First-principles data

## GeTa2O7 (Cc)
GGA-PBE results
ρ: 7.04 g/cc
energy relative to competing phases: 35 meV per atom
cohesive energy E_c: 6.61 eV per atom

## MoSi3N4F4 (R3m)
r²SCAN+rVV10 results
ρ: 3.41 g/cc
energy relative to competing phases: 20 meV per atom
cohesive energy E_c: 5.67 eV per atom

## SrCaAl2 (Amm2)
r²SCAN results
ΔH_f: -0.2 eV per atom

## KAuCO3 (Pmma)
r²SCAN+rVV10, harmonic results
r2SCAN wavenumber of the lowest Γ-point optical phonon (negative when imaginary): 20 cm^-1
r2SCAN wavenumber of the highest optical mode at Γ excluding the non-analytical term: 1612 cm^-1
softest cell-doubling zone-boundary phonon in r2SCAN (imaginary frequencies given as negative): -40 cm^-1
r²SCAN minimum phonon frequency (negative if imaginary, otherwise set to 0): -40 cm^-1
maximum phonon wavenumber at the r2SCAN level: 1632 cm^-1

## K3Na2Se4I (R3m)
HSE results
calculated direct band gap: 1.88 eV

## Ba4Co3O9 (Imm2)
r²SCAN+U results
largest atomic magnetic moment: 2.55 μB
saturation magnetization: 0.00 T
energy of the lowest non-ferromagnetic order relative to the ferromagnetic state: -18 meV per magnetic atom

## ZrCuAl (Imma)
r²SCAN results
volume per atom: 16 Å3/atom

## TcOF2 (Cc)
r²SCAN+rVV10 results
ρ: 5.10 g/cc
energy relative to competing phases: -14 meV per atom
cohesive energy E_c: 4.97 eV per atom

## RbNa5O3 (P3m1)
GGA-PBE results
ΔH_f: -1.1 eV per atom

## CaGdMg2 (Fm-3m)
GGA-PBE results
total magnetic moment per atom: 0.0 μ_B/atom

## Rb2MoF6 (I4/mmm)
r²SCAN+U results
ρ: 3.87 g/cc
energy relative to competing phases: 29 meV per atom

## rock-salt rubidium chloride (Fm-3m)
r²SCAN+rVV10 results
ρ: 2.86 g/cc
energy relative to competing phases: -352 meV per atom
cohesive energy E_c: 3.35 eV per atom
expt.: density 2.86 g/cm³, cohesive energy 3.17 eV per atom (NaCl structure)